{"compound": "oxygen vacancy near the a-ZrO2/a-Al2O3 interface", "system": "0.1 Å into the amorphous Al2O3 from interface 1", "method": "TASK", "remark": "one site in one model; the defect moves or rebonds away from this site; a lower structure may be missing; the same calculation in HSE06 missed its lab check", "(+2/+1) charge transition level above the VBM of amorphous ZrO2 [eV]": 4.01}